hybrid DFT (HSE06) run on 4H-SiC, Al-Be pair (Al_Si–Be_Si) finished: E_bind for (Al_Si-Be_Si)^{0} formed from Al_Si^{0} + Be_Si^{0} (positive means attraction) = 0.21 eV, E_bind for (Al_Si-Be_Si)^{-1} formed from Al_Si^{-1} + Be_Si^{0} (positive means attraction) = 0.12 eV, E_bind for (Al_Si-Be_Si)^{-2} formed from Al_Si^{-1} + Be_Si^{-1} (positive means attraction) = -0.39 eV, E_bind for (Al_Si-Be_Si)^{-3} formed from Al_Si^{-1} + Be_Si^{-2} (positive means attraction) = -0.95 eV
r²SCAN+rVV10 with HSE06 band edges run on 2H-MoS2, Pt dopant on a Mo site, growth conditions giving the lowest defect formation energy finished: energy of formation for net charge +2 with the electron chemical potential at the VBM = 3.65 eV, energy of formation for net charge +1 with the electron chemical potential at the VBM = 3.24 eV, energy of formation for net charge 0 with the electron chemical potential at the VBM = 3.38 eV, energy of formation for net charge -1 with the electron chemical potential at the VBM = 4.10 eV, energy of formation for net charge -2 with the electron chemical potential at the VBM = 5.44 eV